When an ultrathin sheet of WSTe (Pmma) (2 layers) is calculated with rVV10, the E_vac − E_VBM is 5.0 eV.

When a (100) slab of Cd4MnS4Se (I-4) (9.2 Å film) is calculated with r2SCAN, the E_vac − E_VBM is 5.5 eV.

We ran r²SCAN+D3(BJ)-ATM on a (100) slab of KAg2VO4 (I-42m) (5.8 Å film) and found that its E_vac − E_VBM is 5.5 eV.

When an ultrathin sheet of ZnS2C2O6F6 (R-3) (1 layer) is calculated with r²SCAN+D3(BJ), the E_vac − E_VBM is 8.0 eV.

We ran PBEsol on a (010) slab of In3Ga2P4Sb (Cm) (6.2 Å film) and found that its E_vac − E_VBM is 5.2 eV.

We ran r2SCAN on a (010) slab of Ba3MoO6 (C2/m) (12.1 Å film) (remark: doubtful: the cells may differ in a second way, such as a distortion that only some of them made, so their differences needn't come from the stated change) and found that its E_vac − E_VBM is 4.7 eV.

When a (11-20) slab of Ba2AgAuAs2 (P-6m2) (9.1 Å film) is calculated with LDA, the E_vac − E_VBM is 3.7 eV.

We ran MS0 on a (100) slab of Mg3SnSe4 (I-42m) (15.4 Å film) and found that its E_vac − E_VBM is 5.5 eV.

We ran HSEsol on an ultrathin sheet of InSnCrF6 (P3) (1 layer) (remark: doubtful) and found that its E_vac − E_VBM is 8.7 eV.

We ran MS1 on a (11-20) slab of YCuS2 (P3m1) (7.7 Å film) and found that its E_vac − E_VBM is 4.4 eV.

We ran PBEsol on a (11-20) slab of Al4N2PAs (P3m1) (3.5 Å film) and found that its E_vac − E_VBM is 5.7 eV.

We ran HSE06 on a (11-20) slab of GaBN2 (P3m1) (4.3 Å film) and found that its E_vac − E_VBM is 5.9 eV.